crystal, space group, system, theory, largest lasting magnetic moment of any d shell in the paramagnetic regime [Bohr magnetons], largest equal-time local magnetic moment of any d shell [Bohr magnetons]
tetragonal ZnMnAsO, P4mm, "neutral O vacancy, simulation box of 32 atoms", PBEsol+DMFT, 4.666, 4.700